Calculated properties

(10$\bar{1}$0) AgCuNiSn surface (space group #166), 5.0 Å film by HISS (remark: doubtful: it includes the strain energy of another functional's geometry) -> surface energy 1.07 J/m²
(1 0 0) Sr$_{2}$GaSbP surface (space group #11), 7.0 Å film by DFT-PBEsol -> surface energy 0.34 J/m²